Task: estimate the r2SCAN with HSE06 band edges result for a Ti-site vacancy in LN-type zinc metatitanate.
Answer: (+1/0) defect level above the top of the valence band 1.50 eV, (+1/0) defect level below the bottom of the conduction band 3.07 eV, (0/-4) defect level above the top of the valence band 1.57 eV and (0/-4) defect level below the bottom of the conduction band 3.00 eV

Task: estimate the r2SCAN result for Ra2AmTaO6 (space group R-3, no. 148).
Answer: net spin moment 0.60 Bohr magnetons per atom

Task: estimate the r2SCAN+SOC result for V14WFe (space group Cmmm, no. 65).
Answer: orbital contribution to the W magnetic moment with spins oriented along the a axis -0.007 μB, orbital contribution to the Fe magnetic moment with spins oriented along the a axis 0.035 μB, orbital magnetic moment of tungsten with spins along the b axis -0.008 μB and orbital magnetic moment of iron with spins along the b axis 0.041 μB

Q: What does r2SCAN give for gold-197 Mössbauer spectra of SrAu4Sn12 (space group Im-3, no. 204)?
A: The quadrupole splitting (QS) at the Au site is 0.84 mm/s, the electric field gradient (EFG) Vzz at gold nuclei is 7.93 ×10²¹ V/m² and the gold electric field gradient (EFG) asymmetry parameter is 0.00.

Task: estimate the r2SCAN result for Ca2NiIrSn2 (space group Ibam, no. 72).
Answer: electric field gradient (EFG) Vzz at iridium nuclei -0.93 ×10²¹ V/m², iridium electric field gradient (EFG) asymmetry parameter 0.01, absolute value of the nuclear quadrupole coupling constant of iridium 18.3 MHz and highest zero-field quadrupole resonance frequency of the Ir nuclei 9.17 MHz

Q: What does r2SCAN give for Ba3Mg2Ga4 (space group C2/m, no. 12)?
A: The volume is 30.1 Å³ per atom.

Q: What does r2SCAN give for MnAu2 (space group I4/mmm)?
A: The electric field gradient (EFG) Vzz at gold nuclei is -13.7 ×10²¹ V/m² and the gold electric field gradient (EFG) asymmetry parameter is 0.00.

Task: estimate the r2SCAN+rVV10 with HSE06 band edges result for a film of ZnAl2O4(111) on trigonal GeO2(10-10).
Answer: valence-band edge of ZnAl2O4 above that of GeO2 0.86 eV and conduction-band edge of ZnAl2O4 above that of GeO2 1.47 eV

Q: What does r2SCAN+rVV10 give for Cu2HgSiTe3Se (space group Cm, no. 8)?
A: The rms vibrational amplitude of copper along a single axis at T = 298 K is 0.134 Å, the rms vibrational amplitude of mercury along a single axis at T = 298 K is 0.154 Å, the rms vibrational amplitude of silicon along a single axis at T = 298 K is 0.099 Å, the rms vibrational amplitude of tellurium along a single axis at T = 298 K is 0.107 Å and the rms vibrational amplitude of selenium along a single axis at T = 298 K is 0.108 Å.

Task: estimate the r2SCAN+SOC result for Rb2MnH6 (space group Fm-3m).
Answer: MAE/V -0.0099 MJ/m³ and magnetocrystalline anisotropy energy -0.0096 meV per magnetic atom

Q: What does HSE06+SOC give for Ba3Al2P4 (space group Pnma, no. 62)?
A: The undoped electrical conductivity over relaxation time at 900 K is 3.1e-05 ×10¹⁸ per Ω m s.

Q: What does r2SCAN+rVV10 give for CsAuBr6 (space group P-1, no. 2)?
A: The electric field gradient (EFG) Vzz at gold nuclei is -4.74 ×10²¹ V/m² and the gold electric field gradient (EFG) asymmetry parameter is 0.17.

Q: What does r2SCAN+SOC give for Tl3CrSb2Se6 (space group C2/m, no. 12)?
A: The magnetocrystalline anisotropy energy is 0.0015 meV per magnetic atom.

Task: estimate the r2SCAN result for Ni6Pt (space group C2/m, no. 12).
Answer: electric field gradient (EFG) Vzz at platinum nuclei -10.0 ×10²¹ V/m² and platinum electric field gradient (EFG) asymmetry parameter 0.36

Q: What does r2SCAN with HSE06 band edges give for the B self-interstitial in CaB4S7 (space group Pmn21, no. 31) (remark: further charges may be stable)?
A: The ZPL of the conduction-band-to-defect transition (initial charge state 0) is 1.92 eV, the lattice relaxation energy for electron capture by the 0 charge state is 0.31 eV, the mean phonon energy ħω for electron capture at q = 0 is 63 meV, the Eem (radiative e⁻ capture, initial charge 0) is 1.61 eV and the PL band width W(300 K) for electron capture by the 0 state is 0.36 eV.

Task: estimate the r2SCAN result for iridium-193 Mössbauer spectra of Sc3IrIn3Si2 (space group P-62m, no. 189).
Answer: quadrupole splitting (QS) at the Ir site 0.79 mm/s, electric field gradient (EFG) Vzz at iridium nuclei 5.10 ×10²¹ V/m² and iridium electric field gradient (EFG) asymmetry parameter 0.00